First-principles data

## Ag3Al [C2/m, no. 12], (100) surface, 10.0 Å thick film
HSE results
work function Φ: 4.15 eV